Compound	Space group	System	Theory	Remark	Total spin moment m_s of the cell [Bohr magnetons]	Largest local spin magnetic moment μ_spin [Bohr magnetons]
Al3Ga4N7	R3m, No. 160	carbon substitutional on nitrogen (site 7 of 7), C doping level: 4.76%	DFT (PBEsol)	doubtful	0.119	0.027